DFT results

MACE-MPA-0 (machine-learned potential) gives LiPbCoH6 (space group P3m1) an energy of formation of -0.1 eV per atom.

DFT (PBEsol) gives MoWIr4Ga2 (space group P4/mmm) an energy of formation of -0.4 eV per atom.

DFT (r2SCAN) predicts that LaCu$_2$BiO$_2$Se$_2$ (space group Cmm2) has an energy of formation of -1.5 eV per atom.

DFT (r2SCAN) predicts that IrPtAg$_3$Al$_5$ (space group P4mm) has an energy of formation of -0.4 eV per atom.

RPA@r²SCAN gives VRe (space group Pm$\bar{3}$m) an energy of formation of -0.4 eV per atom.

r²SCAN+rVV10 predicts that CuAsTe (space group Pbcn) has an energy of formation of 0.0 eV per atom.

hybrid DFT (HSE06) predicts that WMoCo2 (space group P4/mmm) (remark: doubtful: it includes the strain energy of another functional's geometry) has an energy of formation of 0.4 eV per atom.

LAK predicts that RbKHgSb (space group P$\bar{6}$m2) (remark: doubtful: it includes the strain energy of another functional's geometry) has an energy of formation of -0.3 eV per atom.

vdW-DF2 gives Sc2Ru4GaSn (space group P4/mmm) an energy of formation of -0.4 eV per atom.

DFT (r2SCAN) predicts that ScPO$_4$ (space group Cmcm) has an energy of formation of -3.2 eV per atom.

WC gives Na$_3$SbTe$_4$ (space group Cmmm) (remark: doubtful: it includes the strain energy of another functional's geometry) an energy of formation of -0.5 eV per atom.

vdW-DF2 predicts that ZrNi2In3 (space group P6/mmm) has an energy of formation of 0.2 eV per atom.

DFT (PBEsol) gives CsTaCl$_3$ (space group P6$_3$/mmc) an energy of formation of -1.3 eV per atom.

DFT (LDA) gives HfMnC (space group P$\bar{6}$2m) (remark: doubtful: it includes the strain energy of another functional's geometry) an energy of formation of -0.4 eV per atom.

vdW-DF2 predicts that In$_7$PAs$_4$Sb$_2$ (space group R3m) (remark: doubtful: it includes the strain energy of another functional's geometry) has an energy of formation of -0.1 eV per atom.

hybrid DFT (HSE06) predicts that Cd6STe5 (space group P3m1) has an energy of formation of -0.6 eV per atom.